Crystal & Space group & Functional & Result \\
\hline
MgAuO$_2$ & Cmmm & SevenNet-0 (machine-learned potential) & shear modulus (Hill average) 41.77 GPa; Young's modulus (Hill average) 112.8 GPa; Poisson's ratio (Hill average) 0.350; longitudinal speed of sound in a polycrystal 4.648 km/s; transverse speed of sound in a polycrystal 2.232 km/s; elastic Debye temperature 321.6 K \\
Pt$_5$Cu$_7$ & P3m1 & PET-OMat-S (machine-learned potential) & shear modulus (Hill average) 69.99 GPa; Young's modulus (Hill average) 186.0 GPa; elastic constant C11 317.5 GPa; elastic constant C12 129.0 GPa; elastic constant C13 115.7 GPa; elastic constant C33 279.1 GPa \\
MgPt$_2$AlGa & Fmm2 & PET-MAD-S 1.6 (machine-learned potential) & shear modulus (Hill average) 34.90 GPa; Young's modulus (Hill average) 95.11 GPa; highest zone-centre vibration of the computed cell 382.6 cm⁻¹; energy of mixing from MgPt2Ga2 and MgPt2Al2 in the Pmmn structure -1.467 meV/atom; Poisson's ratio (Hill average) 0.363; longitudinal speed of sound in a polycrystal 3.995 km/s \\
Ta12RhAuSb2 & Pmm2 & SevenNet-l3i5 (machine-learned potential) & shear modulus (Hill average) 47.50 GPa; Young's modulus (Hill average) 131.9 GPa; highest zone-centre vibration of the computed cell 196.9 cm⁻¹; energy of mixing from Ta6RhSb and Ta6AuSb in the P-4m2 structure -1.201 meV/atom; Poisson's ratio (Hill average) 0.388; longitudinal speed of sound in a polycrystal 4.100 km/s \\
Hf4TaN4 & I4/m & MACE-MPA-0 (machine-learned potential) & shear modulus (Hill average) 109.5 GPa; Young's modulus (Hill average) 285.5 GPa; elastic constant C11 370.4 GPa; elastic constant C12 199.4 GPa; elastic constant C13 147.0 GPa; elastic constant C33 456.5 GPa \\
PbMn2Cl6 & P-31m & PET-OMat-S (machine-learned potential) & shear modulus (Hill average) 12.56 GPa; Young's modulus (Hill average) 33.58 GPa; elastic constant C11 54.98 GPa; elastic constant C12 28.56 GPa; elastic constant C13 25.82 GPa; elastic constant C33 41.86 GPa \\
CoNiCu$_2$ & R3m & EAM (force field) & shear modulus (Hill average) 63.98 GPa; Young's modulus (Hill average) 166.7 GPa; elastic constant C11 255.1 GPa; elastic constant C12 99.82 GPa; elastic constant C13 74.37 GPa; elastic constant C33 262.9 GPa \\
Cd$_3$HgMg$_4$S$_2$Se$_6$ & Cm & PET-OMAD-S (machine-learned potential) & shear modulus (Hill average) 13.42 GPa; Young's modulus (Hill average) 36.97 GPa; highest zone-centre vibration of the computed cell 341.1 cm⁻¹; energy of mixing from Cd2Mg2SSe3 and Hg2Mg2SSe3 in the P3m1 structure -2.055 meV/atom; Poisson's ratio (Hill average) 0.378; longitudinal speed of sound in a polycrystal 3.843 km/s \\
Nb$_2$Ru$_3$Al & P4/mmm & PET-OMat-S (machine-learned potential) & shear modulus (Hill average) 79.59 GPa; Young's modulus (Hill average) 213.0 GPa; elastic constant C11 298.5 GPa; elastic constant C12 187.0 GPa; elastic constant C13 170.3 GPa; elastic constant C33 324.4 GPa \\
MoFe$_2$Co$_2$ & P$\bar{1}$ & EAM (force field) & shear modulus (Hill average) 70.22 GPa; Young's modulus (Hill average) 186.8 GPa; Poisson's ratio (Hill average) 0.330; longitudinal speed of sound in a polycrystal 5.597 km/s; transverse speed of sound in a polycrystal 2.821 km/s; elastic Debye temperature 408.5 K \\
Yb$_4$H$_4$Br$_3$Cl & I4mm & PBEsol & shear modulus (Hill average) 17.56 GPa; Young's modulus (Hill average) 41.74 GPa; highest zone-centre vibration of the computed cell 1067 cm⁻¹; energy of mixing from YbHCl and YbHBr in the P4/nmm structure 5.285 meV/atom; Poisson's ratio (Hill average) 0.188; longitudinal speed of sound in a polycrystal 2.479 km/s \\
ZrNb$_3$Ru & R3m & PET-OMAD-S (machine-learned potential) & shear modulus (Hill average) 56.55 GPa; Young's modulus (Hill average) 152.4 GPa; highest zone-centre vibration of the computed cell 219.5 cm⁻¹; energy of mixing from Zr4Ru and Nb4Ru in the R-3m structure 45.52 meV/atom; Poisson's ratio (Hill average) 0.348; longitudinal speed of sound in a polycrystal 5.154 km/s \\